LDA (CP2K, on a learned potential's structure) predicts that a Σ9(221) grain boundary in Rh with Cl in hole 1 and Si in hole 2 has a specific resistance of 0.7907 fΩ m².
r2SCAN meta-GGA gives As_Ge in the amorphous layer of the a-Ti0.50(Si,Ge)0.50/Si0.5Ge0.5 contact (sample 11, site 3, neighbors: 1 Ti + 3 Ge) a volume added by the dopant of 4.18 Å³, an energy left once the dopant is taken out of 0.12 eV and a volume change left once the dopant is taken out, in size of 2.6 Å³.
r2SCAN meta-GGA predicts that the boron interstitial at site 1 (3 Ti and 5 Ge neighbours) in an amorphous Ti0.50Ge0.50 contact layer on germanium (sample 2) has a volume added by the dopant of 6.41 Å³, an energy left once the dopant is taken out of 0.00035 eV and a volume change left once the dopant is taken out, in size of 0.061 Å³.
a tunnelling model on HSE06 + spin-orbit coupling predicts that the antimony dopant replacing silicon at film site 1, next to 2 Mo and 2 Si atoms, in sample 3 of an amorphous Mo0.33Si0.67 contact to silicon has a log10 of the contact resistivity in Ω cm² of -8.60.